At the r2SCAN+rVV10 level, (O₂)Sb(Cl₂)F₆ [P1̄] shows a 2p orbital population per O atom (occupied states) of 3.5, a band center ε_2p − E_VBM of occupied O states of -6.07 eV, a 2p orbital population per F atom (occupied states) of 5.6 and a band center ε_2p − E_VBM of occupied F states of -2.53 eV.